DFT results

1. wurtzite aluminum nitride [P63mc], Y–C defect pair (Y_Al–C_N), charge +3, atom: Y with 4 N at 2.15 to 2.95 Å and 1 C at 2.42 Å, part of the defect: HSE06 ΔSCF on r²SCAN geometries (remark: such values missed their lab check, which had only other elements; an unsure alignment) ΔEB(Y 3d) relative to Y_Al (q = 0) 2.05 eV
2. bixbyite yttrium oxide, oxygen divacancy (V_O–V_O), charge 0, atom: Y with 4 O at 2.26 to 2.29 Å, 2.3 Å from the defect: PBEsol ΔSCF on r²SCAN geometries (remark: such values missed their lab check, which had only other elements) ΔEB(Y 3d) relative to the same site in the perfect lattice -0.66 eV, Y 3d core-level shift with respect to the site-averaged pristine bulk value -0.68 eV
3. hexagonal lanthanum oxide [P-3m1], O–Y defect pair (O_i–Y_La), charge 0, on the O site with 6 La at 2.73 Å, atom: Y with 7 O at 2.21 to 3.06 Å, part of the defect: r²SCAN ΔSCF (remark: such values missed their lab check, which had only other elements) ΔEB(Y 3d) relative to Y_La (q = 0) -0.14 eV, initial-state contribution to the Y 3d core-level shift relative to substitutional Y on the La site in charge state 0 -0.17 eV, Y 3d XPS shift due to final-state effects (referenced to yttrium substituting for lanthanum in the 0 charge state) 0.03 eV
4. HfZrO4 [Pc], Ta on Hf's site next to Y on Hf's site, polar orthorhombic phase, Hf and Zr in alternate (001) planes, charge 0, atom: Y with 7 O at 2.15 to 2.35 Å, part of the defect: HSE06 ΔSCF on r²SCAN geometries (remark: such values missed their lab check, which had only other elements) ΔEB(Y 3d) relative to Y_Hf (q = -1) 0.24 eV
5. zircon-type hafnium silicate, Y–F defect pair (Y_Hf–F_O), charge 0, atom: Y with 7 O at 2.15 to 2.39 Å and 1 F at 2.32 Å, part of the defect: PBEsol ΔSCF on r²SCAN geometries (remark: such values missed their lab check, which had only other elements) ΔEB(Y 3d) relative to Y_Hf (q = -1) 0.61 eV